wurtzite AlN [P63mc], Y on Al's site next to Zr on Al's site, charge -1, spin 1, about Cs symmetry, nucleus: Al with 4 N at 1.88 to 1.90 Å, 5.41 Å from the atom with the most spin, mean of 2 alike; r2SCAN on HSE06 geometries (remark: sensitive to the k-mesh); quadrupole coupling eQVzz/h of ²⁷Al 1.69 MHz; net spin on the atom (in its Voronoi cell) 0.003 electrons
α-Al2O3 [R-3c], Be on Al's site, charge 0, spin 1/2, about C1 symmetry, nucleus: Al with 6 O at 1.82 to 1.97 Å, 1.87 Å from the atom with the most spin; hybrid DFT (HSE06); quadrupole coupling eQVzz/h of ²⁷Al -2.21 MHz; field-gradient asymmetry η 0.25; net spin on the atom (in its Voronoi cell) -0.008 electrons; net s spin on the atom (in its PAW sphere) -0.003 electrons; net p spin on the atom (in its PAW sphere) -0.005 electrons; net d spin on the atom (in its PAW sphere) -0.001 electrons